Simulation summary

WC gives CsPbInBrCl5 (space group P1) a calculated VBM–CBM gap of 3.2 eV.